Calculated properties

monoclinic VHfSe2Te2 [Cm]; r²SCAN+rVV10 (remark: doubtful); density of states within about 0.2 eV of the Fermi energy: 0.353 states/eV per atom
SrCuO2 [Cmcm], at 20 GPa; DFT-r2SCAN; density of states within about 0.2 eV of the Fermi energy: 0.159 states/eV per atom
CrIr2 [Cmcm]; HISS; density of states within about 0.2 eV of the Fermi energy: 0.532 states/eV per atom
orthorhombic Zr4CN3 [Cmmm]; DFT-PBEsol; density of states within about 0.2 eV of the Fermi energy: 0.293 states/eV per atom